{"formula": "In7P2As2Sb3", "sg": "I-4m2", "case": "S substituting for Sb (site 1 of 2), 1 in 6", "xc": "DFT (LDA)", "calculated energy separation between the highest filled and lowest empty states [eV]": 0.000}
{"formula": "CdHg6SeTe6", "sg": "Imm2", "case": "neutral cadmium on the tellurium site (site 1 of 3), 28 atoms/cell", "xc": "HSEsol", "calculated energy separation between the highest filled and lowest empty states [eV]": 0.000}
{"formula": "Ta3VN4", "sg": "P-6m2", "case": "neutral V-on-Ta antisite (site 2 of 2), 32-atom cell", "xc": "HISS", "calculated energy separation between the highest filled and lowest empty states [eV]": 0.000}
{"formula": "Sr4SbBr5", "sg": "C2/m", "case": "neutral Sr vacancy (next to 4 Br and 2 Sb), 30-atom cell", "xc": "PBEsol+D3(BJ)", "calculated energy separation between the highest filled and lowest empty states [eV]": 0.764}
{"formula": "ordered Ga1.25Al0.75NP", "sg": "Pm", "xc": "DFT-HSE06", "calculated energy separation between the highest filled and lowest empty states [eV]": 0.125}
{"formula": "HfPt4S4Se6", "sg": "Cm", "case": "iodine substitutional on selenium (site 3 of 6), 1 in every 12 substituted", "xc": "r2SCAN+D3(BJ)", "calculated energy separation between the highest filled and lowest empty states [eV]": 0.000}
{"formula": "4H-SnS2", "case": "boron substitutional on tin, 1 in every 8 substituted", "xc": "DFT (LDA)", "calculated energy separation between the highest filled and lowest empty states [eV]": 0.000}
{"formula": "LiSnAs", "sg": "R-3m", "case": "neutral tin monovacancy, 24 atoms/cell", "xc": "PBEsol+D3", "calculated energy separation between the highest filled and lowest empty states [eV]": 0.000}